trigonal ordered K₀.₅Li₀.₅BeAs (P-3m1, no. 164) / r²SCAN / highest pure quadrupole resonance frequency of arsenic 14.9 MHz
cubic Fr₂NaAcBr₆ (Fm-3m, no. 225) / r2SCAN+rVV10 / highest pure quadrupole resonance frequency of bromine 12.1 MHz
CdBeO2 (I-42d) / r²SCAN / highest pure quadrupole resonance frequency of oxygen 0.289 MHz
ScFe4As12 (Im-3) / r²SCAN / highest pure quadrupole resonance frequency of arsenic 59.7 MHz
A-site-ordered perovskite CaCu₃Ti₄O₁₂ / r²SCAN / highest pure quadrupole resonance frequency of oxygen 0.566 MHz
cubic Sr₂ZnWO₆ (Fm-3m, no. 225) / r²SCAN / highest pure quadrupole resonance frequency of oxygen 0.365 MHz
Cs2LiCeCl6 (Fm-3m) / r2SCAN+U / highest pure quadrupole resonance frequency of chlorine 2.94 MHz
cubic Fr₂NaInBr₆ (Fm-3m, no. 225) / r2SCAN+rVV10 / highest pure quadrupole resonance frequency of bromine 97.2 MHz
cubic Fr₂LiSbBr₆ (Fm-3m, no. 225) / r2SCAN+rVV10 / highest pure quadrupole resonance frequency of bromine 97.2 MHz
cubic Cs₂NaScH₆ (Fm-3m, no. 225) / r²SCAN / highest pure quadrupole resonance frequency of hydrogen 0.021 MHz
cubic ordered Hg₀.₂₅Cd₀.₇₅S (P-43m, no. 215) / r2SCAN+rVV10 / highest pure quadrupole resonance frequency of sulfur 2.15 MHz
cubic SrCaFeNbO₆ (F-43m, no. 216) / r2SCAN+U / highest pure quadrupole resonance frequency of niobium 0.147 MHz / V_zz(O) 1.20 ×10²¹ V/m² / η of the EFG at O 0.98 / O quadrupolar coupling constant C_Q (absolute value) 0.743 MHz / highest pure quadrupole resonance frequency of oxygen 0.197 MHz
cubic Sr₂InTaO₆ (Fm-3m, no. 225) / r²SCAN / highest pure quadrupole resonance frequency of oxygen 0.438 MHz
trigonal MgCoRuO₆ (P-31c, no. 163) / r2SCAN+U / highest pure quadrupole resonance frequency of oxygen 0.394 MHz
cubic Cs₂RbCoCl₆ (Fm-3m, no. 225) / r2SCAN+U+rVV10 / highest pure quadrupole resonance frequency of chlorine 16.7 MHz
tetragonal LiTi₂CoIr₂Al₂ (P-4m2, no. 115) / r²SCAN / highest pure quadrupole resonance frequency of aluminum 0.187 MHz
trigonal Li₂CeBr₆ (P-31m, no. 162) / r2SCAN+rVV10 / highest pure quadrupole resonance frequency of bromine 20.6 MHz
quadruple perovskite TmCu3Mn4O12 (Im-3) / r2SCAN+U / highest pure quadrupole resonance frequency of oxygen 1.30 MHz
cubic AgCu₃Ta₄O₁₂ (Im-3, no. 204) / r²SCAN / highest pure quadrupole resonance frequency of oxygen 0.333 MHz
Fr2BiCuBr6 (Fm-3m) / r2SCAN+rVV10 / highest pure quadrupole resonance frequency of bromine 111 MHz
tetragonal MgTiPd₂Cu₂Al₂ (P-4m2, no. 115) / r²SCAN / highest pure quadrupole resonance frequency of copper 3.55 MHz
cubic Ra₂ScPuO₆ (Fm-3m, no. 225) / r2SCAN+U / highest pure quadrupole resonance frequency of oxygen 0.436 MHz
cubic Cs₂RbLuCl₆ (Fm-3m, no. 225) / r2SCAN+rVV10 / highest pure quadrupole resonance frequency of chlorine 2.57 MHz
cubic K₂UZrO₆ (Fm-3m, no. 225) / r²SCAN / highest pure quadrupole resonance frequency of oxygen 0.306 MHz